Simulation summary

RPBE ΔSCF on r2SCAN+rVV10 geometries run on Mo(110)-(2×1) with 0.5 ML of O in threefold hollow sites, surface Mo atom (bonded to O and 10 Mo, and to I of the adsorbate; 1.1 Å below the adsorbate-free surface's top heavy atom; one of 4 alike) beside intact adsorbed HfI4, surface concentration Γ = 0.89 nm⁻² (remark: its lab check passed, but had no case like this) finished: core-level Mo 3d5/2 binding energy (from the Fermi level, calibrated to one measured line) = 227.98 eV, core-level Mo 3d5/2 binding-energy shift (relative to the substrate's own line) = 0.09 eV